DFT results

| compound | symmetry | system | method | remark | result | experiment |
|---|---|---|---|---|---|---|
| SnAlCuO4 | Imma, no. 74 | - | r2SCAN+D3(BJ) | doubtful | density of states within about 0.4 eV of the Fermi level 0.176 states/eV per atom; spin polarisation near the Fermi level -36.83 % | - |
| ordered W0.5Mo0.5Te2 | P2_1/m, no. 11 | tellurium-site bismuth (site 3 of 4), 1 in 16 | PBE+D3(BJ) | - | density of states within about 0.4 eV of the Fermi level 0.366 states/eV per atom | - |
| SnSi2Ge3 | P3m1, no. 156 | neutral vacancy on the silicon sublattice (site 2 of 2), 24-atom cell | DFT (LDA) | - | density of states within about 0.4 eV of the Fermi level 0.202 states/eV per atom | - |
| YCl | - | chlorine-site sulfur in a sheet, 25% S | DFT (LDA) | doubtful: this method may have relaxed the cell to another structure than the given one | density of states within about 0.4 eV of the Fermi level 1.086 states/eV per atom | - |
| Ru2ThB2 | Fddd, no. 70 | ruthenium-site iron, 25% Fe | TPSS | - | density of states within about 0.4 eV of the Fermi level 0.406 states/eV per atom | - |
| AuLiAsCl | Pmmn, no. 59 | - | DFT-PBEsol | - | density of states within about 0.4 eV of the Fermi level 0.204 states/eV per atom | - |
| Al4CuNiW2 | P4/mmm, no. 123 | tungsten-site niobium (next to 8 Al and 4 Cu), 12.5% Nb | DFT (LDA) | - | density of states within about 0.4 eV of the Fermi level 0.761 states/eV per atom | - |
| HfTa2C3 | P2/m | - | DFT-PBEsol | - | density of states within about 0.4 eV of the Fermi level 0.279 states/eV per atom | - |
| WC-type NbN | - | nitrogen-site chlorine, 1 in 18 | rVV10 | - | density of states within about 0.4 eV of the Fermi level 0.139 states/eV per atom | - |
| Co5Pd | P-6m2, no. 187 | - | DFT-r2SCAN | - | density of states within about 0.4 eV of the Fermi level 0.828 states/eV per atom; spin polarisation near the Fermi level -67.21 %; largest spin moment on one atom 1.934 μB | - |
| Hf2ZrCN2 | Pm | - | optB88-vdW | - | density of states within about 0.4 eV of the Fermi level 0.267 states/eV per atom | - |
| Ti2HfC3 | P-3m1, no. 164 | - | PBEsol+U | - | density of states within about 0.4 eV of the Fermi level 0.141 states/eV per atom | - |
| Li3GdAg4 | Im-3m | - | LAK | doubtful | density of states within about 0.4 eV of the Fermi level 0.483 states/eV per atom | - |
| B6N3SbP2 | P31m | - | PBE+rVV10L | - | density of states within about 0.4 eV of the Fermi level 0.061 states/eV per atom | - |
| Nb2AsP | Imm2 | Se substituting for As, 20% Se | TPSS | - | density of states within about 0.4 eV of the Fermi level 0.267 states/eV per atom | - |
| ordered Hf0.5Zr0.5C | Pmmn, no. 59 | - | LAK | - | density of states within about 0.4 eV of the Fermi level 0.118 states/eV per atom | - |
| WTaSSe3 | P3m1, no. 156 | tungsten-site antimony, 1 in 4 | rVV10 | - | density of states within about 0.4 eV of the Fermi level 0.481 states/eV per atom | - |
| Co | I4/mmm, no. 139 | under +2.4% of biaxial strain in the (001) plane | DFT-PBE | - | density of states within about 0.4 eV of the Fermi level 1.148 states/eV per atom; spin polarisation near the Fermi level -72.78 %; largest spin moment on one atom 1.765 μB | unstrained Co (phase not stated): ordered moment = 1.71 μB (for Co, net of 3d and 4s parts, neutron diffraction) |
| ZnCuTi2Si4 | P-4m2, no. 115 | - | optB88-vdW | - | density of states within about 0.4 eV of the Fermi level 0.245 states/eV per atom | - |
| TaRu2Al | P4/mmm | - | DFT-PBE | - | density of states within about 0.4 eV of the Fermi level 0.254 states/eV per atom | - |
| Pt4ScCa | F-43m, no. 216 | neutral platinum antisite on the scandium site, 24-atom cell | WC | - | density of states within about 0.4 eV of the Fermi level 0.661 states/eV per atom | - |
| NiCo4Si10 | P-1, no. 2 | neutral silicon self-interstitial, 30-atom cell | DFT-r2SCAN | - | density of states within about 0.4 eV of the Fermi level 0.195 states/eV per atom | - |
| ordered Sn2.5Ge0.5C2 | Cm, no. 8 | - | rVV10 | - | density of states within about 0.4 eV of the Fermi level 0.228 states/eV per atom | - |
| Ga5Pd | I4/mcm, no. 140 | gallium-site lead (2-fold site), 1 in 20 | DFT-PBE | - | density of states within about 0.4 eV of the Fermi level 0.258 states/eV per atom | - |